DFT-HSE06 gives a V_O–N complex (2 N in place of 2 O next to the vacancy) near the a-SiO2/a-InGaZnO4 interface in model 2 (0.5 Å deep in a-InGaZnO4, measured from interface 2) (remark: one site in one model; the defect moves or rebonds away from this site) a net spin magnetic moment in charge state +2 of 0.00 Bohr magnetons.

DFT-HSE06 predicts that an O vacancy with added H near the interface of amorphous Al2O3 on amorphous InGaZnO4 (2.5 Å into the amorphous InGaZnO4 from interface 2) (remark: one site in one model; the passivant doesn't stay bonded at the defect; its depth differs with its charge) has a net spin magnetic moment in charge state +3 of 0.00 Bohr magnetons, a length of the shortest bond formed by the H atom, with O, charge state +3 of 0.965 Å and an IAO charge on the hydrogen atom (q = +3) of 0.40 e.

DFT-HSE06 predicts that interstitial H near the a-Al2O3/a-InGaZn4O7 interface (3.9 Å from interface 2 in a-InGaZn4O7, bonded to 1 O for q = +1 and to 1 In + 1 Zn for q = -1) (remark: one site in one model; its depth differs with its charge) has a net spin magnetic moment in charge state +1 of 0.00 Bohr magnetons, a length of the shortest bond formed by the H atom, with O, charge state +1 of 0.963 Å and an IAO charge on the hydrogen atom (q = +1) of 0.38 e.

DFT-HSE06 gives the H-decorated Fe_In defect in the near-interface region of a-Al2O3 on bixbyite In2O3(001) (site in bixbyite In2O3, depth 3.7 Å, origin at interface 1) (remark: one site in one model) a net spin magnetic moment in charge state +1 of 5 Bohr magnetons and a Hirshfeld spin moment of the Fe atom carrying the most spin, charge state +1 of 4.23 Bohr magnetons.

DFT-HSE06 gives a Si dangling bond (backed by two N and one O) with added OH near the interface of Si4O5N2 on Si(001) (4.1 Å deep in a-Si4O5N2, measured from interface 1) (remark: one site in one model) a net spin magnetic moment in charge state 0 of 0.00 Bohr magnetons.

DFT-HSE06 gives interstitial H near the a-HfO2/a-Al2O3 interface (0.8 Å from interface 2 in a-Al2O3, bonded to 1 O for q = +1 and to 2 Hf for q = -1) (remark: one site in one model) a net spin magnetic moment in charge state -1 of 0.00 Bohr magnetons, a length of the shortest bond formed by the H atom, with Hf, charge state -1 of 1.9 Å and an IAO charge on the hydrogen atom (q = -1) of -0.25 e.

DFT-HSE06 gives Cl-for-S substitution in a suspended 2H Janus MoSSe monolayer (remark: such sites, shapes and spins missed their lab check) a total magnetic moment (spin only) in charge state -1 of 2 Bohr magnetons, a nearest-neighbor Cl–Mo distance in charge state -1 of 2.55 Å and a Bader charge of Cl for the defect in charge state -1 of -0.57 e.

DFT-HSE06 predicts that in-layer Mo_int in 2H-MoS2 (free-standing monolayer, ε_xx = ε_yy = −2%) (remark: the same atoms are lower as another defect; such sites, shapes and spins missed their lab check) has a total magnetic moment (spin only) in charge state +1 of 1 Bohr magnetons, a total magnetic moment (spin only) in charge state 0 of 0.0 Bohr magnetons and a total magnetic moment (spin only) in charge state -1 of 1 Bohr magnetons.

DFT-HSE06 predicts that V_N near the Si3N4/Si(001) interface (a-Si3N4 side, 2.3 Å from interface 2, site with 3 Si nearest neighbors) (remark: one site in one model) has a net spin magnetic moment in charge state 0 of 1 Bohr magnetons, a shortest Si-Si distance across the vacancy in charge state 0 of 2.49 Å and a Hirshfeld spin moment of the Si atom carrying the most spin, charge state 0 of 0.21 Bohr magnetons.

DFT-HSE06 gives Zn on Ge's site in free-standing monolayer GeS (puckered) (remark: such sites, shapes and spins missed their lab check) a total magnetic moment (spin only) in charge state -2 of 0.0 Bohr magnetons, a nearest-neighbor Zn–S distance in charge state -2 of 2.27 Å and a Bader charge of Zn for the defect in charge state -2 of 0.79 e.

DFT-HSE06 predicts that a Si dangling bond (backed by two Si and one O) with P in place of the Si near the interface of HfO2 on Si(001) (interface 1 (HfO2 on the upper Si(001) face), 0.5 Å into the Si) (remark: one site in one model) has a net spin magnetic moment in charge state -2 of 0.00 Bohr magnetons, a length of the shortest bond formed by the P atom, with Si, charge state -2 of 2.202 Å and an IAO charge on the phosphorus atom (q = -2) of -0.53 e.

DFT-HSE06 gives Al_Ga + H near the interface of amorphous Al2O3 on amorphous InGa3Zn2O8 (0.3 Å deep in a-InGa3Zn2O8, measured from interface 1) (remark: one site in one model) a net spin magnetic moment in charge state +1 of 0.00 Bohr magnetons.

DFT-HSE06 gives an As dangling bond (backed by one As, one Ga and one In) with S in place of the As near the interface of Al2O3 on As-terminated In0.5Ga0.5As(001) (0.9 Å beneath the top (001) surface of In0.5Ga0.5As, As-terminated, in contact with Al2O3, interface 1) (remark: one site in one model) a net spin magnetic moment in charge state -2 of 0.00 Bohr magnetons, a length of the shortest bond formed by the S atom, with Ga, charge state -2 of 2.278 Å and an IAO charge on the sulfur atom (q = -2) of -0.44 e.

DFT-HSE06 gives oxygen vacancy near the Al2O3/Al0.25Ga0.75N(0001) interface (1.1 Å from the N-face Al0.25Ga0.75N (000-1) interface (interface 2) into the amorphous Al2O3, bonded to 3 Al) (remark: one site in one model; the defect moves or rebonds away from this site) a net spin magnetic moment in charge state -1 of 1 Bohr magnetons, a shortest Al-Al distance across the vacancy in charge state -1 of 2.99 Å and a Hirshfeld spin moment of the Ga atom carrying the most spin, charge state -1 of 0.27 Bohr magnetons.

DFT-HSE06 gives Si_In + H near the interface of amorphous HfO2 on amorphous In2O3 (3.1 Å deep in a-In2O3, measured from interface 1) (remark: one site in one model) a net spin magnetic moment in charge state +4 of 0.00 Bohr magnetons.

DFT-HSE06 predicts that the oxygen monovacancy in the near-interface region of nitrogen-incorporated SiO2 on the 4H-SiC polar faces (C-face 4H-SiC(000-1) with nitrided SiO2, site bonded to 2 Si in the amorphous SiO2, 1.5 Å from interface 2) (remark: one site in one model) has a net spin magnetic moment in charge state +1 of 1 Bohr magnetons, a shortest Si-Si distance across the vacancy in charge state +1 of 3.34 Å and a Hirshfeld spin moment of the Si atom carrying the most spin, charge state +1 of 0.60 Bohr magnetons.